Task: estimate the RPBE + dilute-defect thermodynamics result for TiSi2 [Cmcm] (0.2 at.% excess Si) (remark: the same calculation in r2SCAN missed its lab check on diffusion in compounds; a lower path may exist).
Answer: effective activation energy at 300 °C of diffusion by the Ti vacancy, formation plus migration (along b) 6.13 eV, effective activation energy at 300 °C of diffusion by the divacancy, formation plus migration (along b) 4.21 eV and effective activation energy at 300 °C of diffusion by the Ti interstitial, formation plus migration (along b) 8.64 eV

Q: What does PBEsol + dilute-defect thermodynamics give for TiAl$_2$ [Cmmm] (Al content 0.2 at.% above stoichiometry, b axis longer than a) (remark: the same calculation in r2SCAN missed its lab check on diffusion in compounds; a lower path may exist)?
A: The effective activation energy at 300 °C of diffusion by the Ti vacancy, formation plus migration (along c) is 3.81 eV and the effective activation energy at 300 °C of diffusion by the divacancy, formation plus migration (along c) is 4.35 eV.